Computed values

hybrid DFT (HSE06) predicts that a B substitutional on Sc (B_Sc) in cubic scandium sesquioxide (on the 24d site with 6 O neighbours at a mean 2.12 Å) (remark: the carriers may be the host's own; a charge may not be stable; the host's gap may be too narrow) has a transition level (2+/4+) above Ev of 0.77 eV, a transition level (2+/4+) below Ec of 4.94 eV, a transition level (0/2+) above Ev of 1.17 eV and a transition level (0/2+) below Ec of 4.54 eV.

hybrid DFT (HSE06) gives S on O's site in monoclinic HfO2 [P21/c] (on the O site with 3 Hf neighbours at a mean 2.08 Å, net spin 0 μB at charge +4 and 1 μB at charge +3, in a metastable form at charge +3) (remark: it has rearranged away from the named sites; the same atoms are lower as another defect; one charge is never the lowest (negative U)) a transition level (3+/4+) above Ev of 2.09 eV and a transition level (3+/4+) below Ec of 3.63 eV.

DD-RSH-CAM gives an interstitial Al atom (Al_i) in zinc monoselenide (ZnSe) (remark: a lower state may be missing; the guest may have taken a host atom's site; this method missed its lab check) a double donor level (+/2+) above Ev of 1.75 eV and a double donor level (+/2+) below Ec of 1.33 eV.

r2SCAN+rVV10+SOC gives the opposite-side Se divacancy in free-standing 1T-phase monolayer HfSe2 (remark: a shallow level, mostly set by the cell's size; depends on the cell's size; such values missed their lab check) a double donor level (+/2+) above Ev of 0.30 eV, a double donor level (+/2+) below Ec of 0.48 eV, a CTL (+2/+1) w.r.t. vacuum of -5.41 eV, a donor level (0/+) above Ev of 0.61 eV, a donor level (0/+) below Ec of 0.17 eV and a CTL (+1/0) w.r.t. vacuum of -5.11 eV.